crystal, space group, case, functional, remark, result
La2Zr2O7, Fd-3m, (211) surface, band alignment in G0W0 (on r²SCAN's bands), a learned potential puts a cut that couldn't be used 0.40 J/m² lower, ionisation energy by G0W0 6.77 eV; electron affinity by G0W0 0.76 eV
ordered Mg0.5Hg0.25Cd0.25Se (110) surface, I-42m, -, band alignment in G0W0 (on r²SCAN's bands), from the mean of two faces 0.4 eV apart, ionisation energy by G0W0 7.10 eV; electron affinity by G0W0 4.72 eV
breyite (calcium metasilicate), P-1, (001) face, band alignment in G0W0 (on r²SCAN's bands), -, ionisation energy by G0W0 8.42 eV; electron affinity by G0W0 at the most stable face 0.38 eV
cadmium orthogermanate (100) surface, Pnma, -, band alignment in G0W0 (on r²SCAN's bands), -, ionisation energy by G0W0 7.54 eV; electron affinity by G0W0 at the most stable face 3.92 eV
O10Si3SrY2 (100) surface, P-1, -, band alignment in G0W0 (on r²SCAN's bands), -, ionisation energy by G0W0 9.73 eV; electron affinity by G0W0 1.69 eV
zircon-type lutetium orthovanadate (100) surface, -, -, band alignment in G0W0 (on r²SCAN's bands), -, ionisation energy by G0W0 9.13 eV; electron affinity by G0W0 at the most stable face 4.02 eV
magnesium indium telluride (102) surface, I-4, atoms: as cut, band alignment in G0W0 (on r²SCAN's bands), -, ionisation energy by G0W0 6.06 eV; electron affinity by G0W0 3.71 eV
yttrium oxynitrate (010) surface, Pcca, -, band alignment in G0W0 (on r²SCAN's bands), -, ionisation energy by G0W0 9.61 eV; electron affinity by G0W0 at the most stable face 3.77 eV